Computed values

MgCp2 adsorbed on Mo(110), with half a layer of O in threefold hollows (2×1), molecularly adsorbed at 0.89 per nm²
functional: vdW-DF2
remark: partly dissociated, with a bond stretched by over 18%
shortest bond from adsorbate Mg to surface O: 2.05 Å